## PtPdSi2 (space group P21/m)
r2SCAN meta-GGA results
shortest distance between two atoms: 2.425 Å

## monoclinic Zn$_7$S$_6$Se (space group Cm), neutral sulfur monovacancy (site 5 of 6), 28-atom cell, from the pure elements
r2SCAN+SOC results
remark: doubtful: it includes the strain energy of another functional's geometry
defect formation energy: 4.11 eV

## tetragonal CdZn$_2$Se$_3$ (space group I-4m2), silver on the cadmium site, 1 in 5
r2SCAN+D3(BJ)-ATM results
remark: doubtful: the moment doesn't fit the electron count, so bands are partly filled on this k-mesh
net spin moment of the cell: 0.852 μB
largest spin moment on one atom: 0.114 μB

## orthorhombic HfZr$_2$N (010) (space group Immm), 6.6 Å film
r2SCAN meta-GGA results
surface energy: 1.81 J/m2

## Ca2ScCu9 (space group C2/m), (100) surface, 8.2 Å film
HSE06 hybrid DFT results
work function: 3.12 eV

## monoclinic Zr$_2$Ta$_3$C$_5$ (space group C2/m), germanium on the carbon site (site 3 of 3), 1 in 15
GGA-PBEsol results
density of states within about 0.4 eV of the Fermi level: 0.295 states/eV per atom

## monoclinic Pd$_2$PtCu$_2$ (space group Pm)
MS1 results
density of states within about 0.4 eV of the Fermi level: 0.818 states/eV per atom

## cubic HfGe (space group Fm-3m), neutral germanium monovacancy, 32-atom cell
DFT-LDA results
density of states within about 0.4 eV of the Fermi level: 0.325 states/eV per atom